Computed values

When the (100) YLa2Mg surface (space group I-4m2, tetragonal) (thickness t = 7.4 Å) is calculated with HISS, the density of electronic states g(E) within roughly 0.2 eV on either side of the Fermi level is 1.019 states/eV per atom.

We ran PBEsol on a (010) slab of Co2FeB (approximately 10 Å thick) and found that its density of electronic states g(E) within roughly 0.2 eV on either side of the Fermi level is 1.027 states/eV per atom, its spin polarization around the Fermi energy is -54.10 % and its largest local magnetic moment (spin contribution) is 2.287 Bohr magnetons.

We ran WC on the (101) surface of Mg4GaSn5 (space group P4/mmm) (9.9 Å film) (remark: doubtful) and found that its density of electronic states g(E) within roughly 0.2 eV on either side of the Fermi level is 0.449 states/eV per atom.

We ran rev-vdW-DF2 on the (11-20) AuCaAs surface (space group P-6m2, hexagonal) (thickness t = 6.5 Å) (remark: doubtful: the k-mesh, or the interpolation on it, may be too coarse) and found that its density of electronic states g(E) within roughly 0.2 eV on either side of the Fermi level is 0.285 states/eV per atom.